Computed values

crystal, symmetry, system, method, remark, result
K3Co2F7, C2, "(010) surface, ending in K3Co2F7 over K3Co2F7", r²SCAN+U, -, energy of occupied surface states above the valence band maximum 0.16 eV; E_CBM − E_SS (lowest unoccupied surface state) 0.17 eV; scalar surface stress ½ Tr f (positive if tensile) 0.8 N/m
RbH2I, "Pmmn, No. 59", -, r²SCAN+rVV10, -, H–H nearest-neighbor distance 0.75 Å; H–I nearest-neighbor distance 3.03 Å; Rb–H nearest-neighbor distance 3.10 Å
La5Si3N9, "Cmce, No. 64", "(001) slab, terminated by half a plane of La2N4, with Si beneath, from the bulk band edges", HSE06 hybrid DFT, -, electron affinity 1.59 eV
Bi3(TeO6)(BO3), "P63, No. 173", Si_B, r²SCAN with HSE06 band edges, -, emission linewidth at room temperature for hole capture by the -1 charge state 0.77 eV
K6Si2O7, P21/c, "Tb on K's site, site 4e at 0.29 0.53 0.05, in the growth that favours it most", r²SCAN with HSE06 band edges, further charges may be stable, formation energy at the VBM for charge state +2 -5.35 eV
ordered Cd0.5Zn0.5Se, "I-42d, No. 122", N_Se, r²SCAN+rVV10 with HSE06 band edges, -, (0/−1) defect level above the top of the valence band 0.07 eV; (0/−1) defect level below the bottom of the conduction band 1.83 eV
BaMg2Bi2, P-3m1, La on Ba's site, r²SCAN+rVV10 with HSE06 band edges, -, (+1/0) defect level above the top of the valence band 1.12 eV; (+1/0) defect level below the bottom of the conduction band 0.00 eV
Gd2WO6, "P212121, No. 19", "(120) slab, terminated by 2 O, with O beneath, from the bulk band edges", HSE06 hybrid DFT, -, E_vac − E_VBM 7.78 eV
NASICON NaSn2(PO4)3, "R-3c, No. 167", Sb_Sn, r²SCAN with HSE06 band edges, -, (+1/−1) defect level above the top of the valence band 3.41 eV; (+1/−1) defect level below the bottom of the conduction band 1.95 eV
chalcopyrite In0.5Ga0.5As, -, "erbium dopant on an indium site, in the growth that favours it most", r²SCAN+rVV10 with HSE06 band edges, -, E_form (E_F at midgap) 1.78 eV
Ti3W(PO4)6, "R3, No. 146", "Al_Ti, 3a site at (0, 0, 0)", r²SCAN with HSE06 band edges, further charges may be stable, "zero-phonon line for electron capture in charge state 0 2.70 eV; relaxation energy for electron capture in charge state 0 1.16 eV; ⟨ħω⟩ (e⁻ capture, initial q = 0) 91 meV; lower-bound estimate of the Huang–Rhys parameter S for electron trapping in charge state 0 12.8; classical barrier for nonradiative electron capture in the 0 charge state 0.51 eV; peak emission energy E_em for electron capture at charge 0 (if radiative) 1.54 eV"
Mg4Se3S, Pmn21, "(100) surface, ending in Mg2Se2 over Mg2SeS, from the bulk band edges", HSE06 hybrid DFT, -, E_vac − E_VBM 6.99 eV